First-principles data

Crystal; Space group; Theory; Electron band mass [mₑ]
C4H16In2N2Sb2Se7; C2/c, No. 15; r2SCAN+rVV10; 1.10
NaNb2WO8; P-1, No. 2; r2SCAN+U; 1.00
Sr2YCu2AlO7; Ima2, No. 46; r2SCAN; 1.00
W2O2Te3Se4Cl8; Cc, No. 9; r2SCAN+U+rVV10; 2.50
CsRb2Bi2Br9; P-3m1, No. 164; r2SCAN+rVV10; 0.40
Ta4Ni5Sn5; I-4; r2SCAN; 0.71
Co2RhS4; Imma, No. 74; r2SCAN; 0.98
CsCuPuS3; Cmcm, No. 63; r2SCAN+rVV10; 7.60
Li5WBr8; Cmmm, No. 65; r2SCAN+U; 8.40
La2MoO6; I-42m, No. 121; r2SCAN; 4.70
Na4CuAuP2; C2/m, No. 12; r2SCAN; 0.24
SrAg2PdCl6; P1, No. 1; r2SCAN+rVV10; 3.30
KTl2AsCl6; R-3; r2SCAN+rVV10; 1.40
Cs2Pb2Br5F; Amm2, No. 38; r2SCAN+rVV10; 0.36
Na3WF7; Cm, No. 8; r2SCAN+U; 7.10
BaLaAlSe4; P21/m, No. 11; r2SCAN+rVV10; 0.64
Sr2SbCl; I41/amd, No. 141; r2SCAN+rVV10; 0.40
LiAg2SbSe4; I-4, No. 82; r2SCAN+rVV10; 0.17
Al2SbTe4; P4/nnc, No. 126; r2SCAN+rVV10; 1.00
Sr2Cu2Cl7; C2/m, No. 12; r2SCAN+rVV10; 3.00
ordered SrHf0.75Zr0.25O3; P-1, No. 2; r2SCAN; 0.82
ZnSnAsP; R3m; r2SCAN; 0.08
CeS2Cl5; P1, No. 1; r2SCAN+rVV10; 2.50
SrCa2Se3; P-3m1, No. 164; r2SCAN+rVV10; 0.40